| Compound | Symmetry | Functional | Result |
|---|---|---|---|
| strontium europium telluride (Sr2EuTe3) | P-3m1 | r2SCAN+rVV10 shifted to the HSE06 gap | long-wavelength index of refraction 2.33; electronic part of the relative permittivity (εel) 5.45; refractive index at 589 nm 2.40; birefringence in the long-wavelength limit 0.055; 589 nm birefringence 0.031; direct-transition absorption onset at α = 1 × 10⁴ cm⁻¹ 1.87 eV |
| cesium lead cadmium bromide (Cs3Pb2CdBr9) | P-3m1 | r2SCAN+rVV10 shifted to the HSE06 gap | long-wavelength index of refraction 2.01; electronic part of the relative permittivity (εel) 4.05; refractive index at 589 nm 2.13; birefringence in the long-wavelength limit 0.001; 589 nm birefringence 0.003; Abbe number Vd 9.8 |